Calculated properties

HSE06 run on B2 LaTl (remark: doubtful: it includes the strain energy of another functional's geometry) finished: formation energy = -0.55 eV/atom
PBEsol run on KSnF3 (potassium trifluorostannate(II)) (P2_1/m), Na_K, substitution level 1/6 finished: substitution energy = 0.40 eV
BEEF-vdW run on Y2AgCu4Ga3 (P-4m2), Va_Y[0], 30-atom cell, chemical potentials of the pure elements (remark: doubtful: it includes the strain energy of another functional's geometry) finished: formation energy = 3.41 eV
PBEsol+SOC run on NiPt2Ag5 (Cmmm) finished: density of states within about 0.4 eV of the Fermi level = 0.838 states/eV per atom, largest spin moment on one atom = 0.345 μB, largest orbital moment on one atom, in size = 0.049 μB
r2SCAN+D3(BJ)-ATM run on LaCu2Zn10 (P-1), neutral O interstitial, 26-atom cell finished: density of states within about 0.4 eV of the Fermi level = 0.302 states/eV per atom
HSE06 run on NaAg2AsO4 (I-42m), (100) face, 7.4 Å thick film finished: ionization potential = 6.73 eV
r2SCAN run on CrMnIrSi (F-43m), (110) face, 6.2 Å thick film (remark: doubtful) finished: work function = 4.87 eV
HSE06 run on rock-salt yttrium antimonide (Fm-3m), (001) face, 9.2 Å thick film (remark: doubtful: it includes the strain energy of another functional's geometry) finished: surface energy = 0.59 J/m2
LDA run on Sc4Se3STe2 (Cm) (remark: doubtful: the gap is so narrow that the bands may be inverted) finished: hole mass (harmonic mean over directions) = 0.409 m_e
HSE06 run on WFe2Ni (I-4m2), (100) surface, 5.4 Å film finished: density of states within about 0.2 eV of the Fermi level = 0.366 states/eV per atom, spin polarisation near the Fermi level = -19.83 %, largest spin moment on one atom = 3.323 μB
LDA run on Cs3Na3As2 (R-3m), neutral Li interstitial, 32-atom cell, from the pure elements (remark: doubtful: it includes the strain energy of another functional's geometry) finished: formation energy = -0.17 eV
PBEsol run on TiRhCu2 (I4/mmm), (100) face, 5.3 Å thick film finished: surface energy = 2.46 J/m2
HSE06 run on Ti2Ni3 (Cmcm), (001) face, 8.5 Å thick film finished: work function = 4.23 eV
PBEsol run on Y2Pt4Al3Sn (C222), Ir_Pt (site 1 of 3), substitution level 1/12 finished: lattice constant a = 5.882 Å, lattice constant b = 5.906 Å, lattice constant c = 10.71 Å, mean distance from the doped site to its 4 nearest neighbours = 2.466 Å, change in volume per atom = -0.195 %
r2SCAN run on Y3RuO7 (C222_1) (remark: not the ground state) finished: lattice constant a = 7.411 Å, lattice constant b = 10.41 Å, lattice constant c = 7.364 Å
HISS run on LaCo4B4 (P4_2/n), (001) face, 3.8 Å thick film finished: work function = 4.14 eV
PBEsol run on V3Ru3Ga2 (R3m) finished: elastic constant C33 = 416.1 GPa, elastic constant C44 = 87.91 GPa, Poisson's ratio (Hill average) = 0.320, longitudinal speed of sound in a polycrystal = 6.324 km/s, transverse speed of sound in a polycrystal = 3.256 km/s, elastic Debye temperature = 459.5 K
HSE06 run on Cd3ZnS3Se (Cm), (010) face, 6.1 Å thick film finished: ionization potential = 6.60 eV
HSE06 run on Pt4NiCu5 (C2/m) finished: magnetic moment = 0.17 μB/atom
rMS-RPBEl run on ScNb2Si2 (P4/mbm), Va_Si[0], 30-atom supercell finished: density of states within about 0.4 eV of the Fermi level = 0.660 states/eV per atom
HSE06 run on SrLiAgAlSe4 (C2) finished: calculated band gap = 0.00 eV
HSE06 run on Y2NO (R-3m), C_N, substitution level 1/7 finished: substitution energy = 2.01 eV
PBEsol run on RuCo4Ni3 (Pmmm) finished: density of states within about 0.4 eV of the Fermi level = 1.412 states/eV per atom, spin polarisation near the Fermi level = -27.36 %, largest spin moment on one atom = 1.662 μB
r2SCAN run on CaRh3Ga2 (P6/mmm), neutral Ga vacancy, 36-atom cell finished: density of states within about 0.4 eV of the Fermi level = 0.572 states/eV per atom
r2SCAN run on NbTi2SiC4 (P3m1), (11-20) surface, 8.1 Å film finished: work function = 3.49 eV
PBEsol run on BaHfAu2Ga2 (P-6m2) (remark: without LO-TO splitting) finished: highest zone-center phonon = 202 cm-1
PBEsol run on Nb2Pt3 (C2/m) finished: density of states within about 0.4 eV of the Fermi level = 0.621 states/eV per atom
SevenNet-0 (machine-learned potential) run on Si6CSn5 (C2) finished: volume = 23.6 Å³/atom
r2SCAN run on Mg2Hg4SeS5 (P1) finished: volume = 25.4 Å³/atom
EAM (force field) run on Mg3Pd (P6_3/mmc), (11-20) face, 6.9 Å thick film finished: surface energy = 0.48 J/m2
LAK run on TiNbMo2Al12 (I4/mmm), neutral Mo vacancy, 32-atom cell finished: density of states within about 0.4 eV of the Fermi level = 0.233 states/eV per atom
HSE06 run on Ga5AlAs2Sb4 (Cm), H_i[0], 36-atom cell, chemical potentials of the pure elements (remark: doubtful: it includes the strain energy of another functional's geometry) finished: formation energy = 1.61 eV